With RPBE on rescaled r²SCAN geometries, we obtain for interstitial Ar in RhAl (Pm-3m) (under 1 bar of Ar, if no compound forms) (remark: not checked against measurements; the small cell strains the interstitial, raising its energy) a log₁₀ c_eq (dissolved Ar atoms per host atom, T = 100 °C) of -180.0, a log₁₀ c_eq (dissolved Ar atoms per host atom, T = 400 °C) of -102.6 and a log₁₀ c_eq (dissolved Ar atoms per host atom, T = 800 °C) of -66.7.